{"compound": "4H-carborundum", "space_group": "P6₃mc, no. 186", "system": "-1.2% (0001) biaxial strain", "method": "DFT-PBE", "static εr": 10.4, "experiment": "unstrained SiC (4H, P63mc): static permittivity 9.7 (300 K)"}